bare a-Al$_2$O$_3$, surface Al atom (bonded to 5 O; 0.9 Å below the surface's top heavy atom)
functional: r2SCAN ΔSCF on r2SCAN+rVV10 geometries
remark: one small patch, and a learned potential made the glass; its calibration, in a metal, may not carry over
core-level Al 2p3/2 binding energy (from the vacuum level, calibrated to one measured line): 79.80 eV